At the ωB97M-V//r2SCAN+rVV10 level, the reaction Hf(NMe2)4 → HfC8H24N4(H)* (in which the surface's O-H bond parts, with what it took from the surface in brackets; Hf(NMe2)4 = tetrakis(dimethylamido)hafnium) at a full inhibitor layer of 1-hexyne (bound by BuCCH + OH* → C6H9* + H2O; 5.0 per nm²), less one molecule per cell, on amorphous HfO2 with 6.7 OH per nm² (1.19 nm² cell) (remark: not checked against measurements; one patch of a glass that a learned potential made) shows a reaction energy to the adsorbed products, relative to the separated reactants of -1.34 eV.
At the optB88-vdW//r2SCAN+rVV10 level, the reaction Ru(PhEt)(Et-chd) → Ru(PhEt)* + Et-chd* (Ru(PhEt)(Et-chd) = (1-ethyl-1,4-cyclohexadiene)(ethylbenzene)ruthenium) at a full inhibitor layer of acetylacetone (enol) (bound by Hacac → C5H7O2* + ½ H2; 2.7 per nm²), less one molecule per cell, on clean (111) surface of copper (1.48 nm² cell) (remark: not checked against measurements; a spectator ligand has slipped on or left its metal; the inhibitors move aside, over an unknown barrier) shows a reaction energy to the adsorbed products, relative to the separated reactants of -0.11 eV.
At the optB88-vdW//r2SCAN+rVV10 level, the reaction O-H* + HfCp(NMe2)3 → O-Hf(C5H5)(NMe2)2* + HNMe2 (HfCp(NMe2)3 = (cyclopentadienyl)tris(dimethylamido)hafnium) on hydroxylated α-cristobalite SiO2(101) (4.9 single silanols/nm²) (1.63 nm² cell) (remark: not checked against measurements) shows a reaction energy to the adsorbed products, relative to the separated reactants of -2.34 eV, an overall reaction energy, separated reactants to separated products of -1.61 eV and a desorption energy of the gaseous by-product of 0.73 eV.
According to optB88-vdW//r2SCAN+rVV10, the reaction Mo(MeCp)(CO)2(NO) → O* + C8H7MoNO2* (Mo(MeCp)(CO)2(NO) = dicarbonyl(methylcyclopentadienyl)(nitrosyl)molybdenum) at a full inhibitor layer of butanethiol (bound by BuSH → C4H9S* + ½ H2; 6.1 per nm²), less one molecule per cell, on bare W(110) (1.48 nm² cell) (remark: not checked against measurements; a spectator ligand has slipped on or left its metal; the inhibitors move aside, over an unknown barrier; the reference layer relaxed to a lower form) has a reaction energy to the adsorbed products, relative to the separated reactants of -2.18 eV.
According to r2SCAN+rVV10, the reaction MoO2(acac)2 → MoO(acac)2* + O* (MoO2(acac)2 = bis(acetylacetonato)dioxomolybdenum) on bare Ru(0001) (1.57 nm² cell) (remark: not checked against measurements; other bonds change too) has a reaction energy to the adsorbed products, relative to the separated reactants of -4.02 eV.
At the optB88-vdW//r2SCAN+rVV10 level, the reaction [C3H7O]* + MoO2Cl2 → Cl* + [C3H7O]MoO2Cl at a full inhibitor layer of isopropanol (bound by iPrOH → C3H7O* + ½ H2; 5.0 per nm²) on clean TiN(100) (1.78 nm² cell) (remark: not checked against measurements; in the adsorbed product the ligand only bridges to the surface) shows a reaction energy to the adsorbed products, relative to the separated reactants of 0.20 eV.